First-principles data

Compound & Space group & Case & Method & Remark & Result \\
\hline
AuAgPb2 & Fm-3m & - & PBE & - & lowest optical phonon at the zone centre (negative if imaginary) 48.98 cm⁻¹ \\
CdHgS2 & P3m1 & - & PET-OMat-S (machine-learned potential) & - & lowest optical phonon at the zone centre (negative if imaginary) 32.80 cm⁻¹ \\
SnI$_2$ & - & 2D sheet, at the lattice parameters of PbI$_2$ & PBE & - & lowest optical phonon at the zone centre (negative if imaginary) 49.55 cm⁻¹ \\
ScY$_2$AlN$_4$ & No. 111 & - & PBE & - & lowest optical phonon at the zone centre (negative if imaginary) 135.5 cm⁻¹ \\
AuCoSn$_2$ & No. 156 & - & PET-OMat-S (machine-learned potential) & - & lowest optical phonon at the zone centre (negative if imaginary) 39.32 cm⁻¹ \\
L12 Co$_3$Pt & - & under 20 GPa pressure & EAM (force field) & - & lowest optical phonon at the zone centre (negative if imaginary) 169.1 cm⁻¹ \\
hcp Ru & P63/mmc & +3% biaxial strain in the (10-10) plane, other dimensions held & EAM (force field) & - & lowest optical phonon at the zone centre (negative if imaginary) 188.1 cm⁻¹ \\
LiCaIn$_2$ & No. 216 & - & RPBE & - & lowest optical phonon at the zone centre (negative if imaginary) 86.35 cm⁻¹ \\
rock-salt SiC & Fm-3m & +1% biaxial strain in the (001) plane & non-SCC DFTB (tight binding) & - & lowest optical phonon at the zone centre (negative if imaginary) 832.3 cm⁻¹ \\
WReO$_6$ & No. 51 & - & MACE-MPA-0 (machine-learned potential) & - & lowest optical phonon at the zone centre (negative if imaginary) 30.52 cm⁻¹ \\
AgCuAl & No. 156 & under 9 GPa pressure & r²SCAN & - & lowest optical phonon at the zone centre (negative if imaginary) 89.99 cm⁻¹ \\
GaBAs$_2$ & No. 115 & - & PBE & - & lowest optical phonon at the zone centre (negative if imaginary) 110.6 cm⁻¹ \\
GeZrO$_4$ & No. 65 & ε_[010] = +2%, uniaxial & PBEsol & - & lowest optical phonon at the zone centre (negative if imaginary) 133.0 cm⁻¹; mean electronic relative permittivity 4.955; long-wavelength refractive index (mean over directions) 2.226 \\
wurtzite HgS & P63mc & - & optB88-vdW & - & lowest optical phonon at the zone centre (negative if imaginary) 13.83 cm⁻¹ \\
HfTa$_2$Nb$_2$Si$_5$ & No. 160 & - & SevenNet-0 (machine-learned potential) & doubtful: it relaxed to a cell whose proportions differ from the given one's by over 8% & lowest optical phonon at the zone centre (negative if imaginary) 75.57 cm⁻¹ \\
ordered CdSe$_{0.5}$Te$_{0.5}$ & No. 156 & - & PET-MAD-S 1.6 (machine-learned potential) & - & lowest optical phonon at the zone centre (negative if imaginary) 28.95 cm⁻¹ \\
HfZrGe$_2$O$_8$ & No. 21 & - & CHGNet 0.3.0 (machine-learned potential) & - & lowest optical phonon at the zone centre (negative if imaginary) 70.23 cm⁻¹ \\
4H-Ge & No. 194 & - & r²SCAN & - & lowest optical phonon at the zone centre (negative if imaginary) 51.53 cm⁻¹ \\
Ag2ZnGeS4 & I-42m & - & SevenNet-0 (machine-learned potential) & - & lowest optical phonon at the zone centre (negative if imaginary) 50.84 cm⁻¹ \\
Al3N2P & P3m1 & - & PET-OMat-S (machine-learned potential) & - & lowest optical phonon at the zone centre (negative if imaginary) 103.7 cm⁻¹ \\
CsInHf$_2$O$_6$ & No. 123 & - & MACE-MPA-0 (machine-learned potential) & - & lowest optical phonon at the zone centre (negative if imaginary) -106.3 cm⁻¹ \\
α-Ga & - & ε_[010] = +2%, uniaxial & PET-OMat-S (machine-learned potential) & - & lowest optical phonon at the zone centre (negative if imaginary) 62.67 cm⁻¹ \\
Fe$_7$Co$_5$Ni$_2$ & No. 10 & - & MACE-MPA-0 (machine-learned potential) & - & lowest optical phonon at the zone centre (negative if imaginary) 85.02 cm⁻¹ \\
ordered PbGe$_{0.6}$Si$_{0.4}$ & No. 8 & - & PET-MAD-S 1.6 (machine-learned potential) & - & lowest optical phonon at the zone centre (negative if imaginary) 34.04 cm⁻¹ \\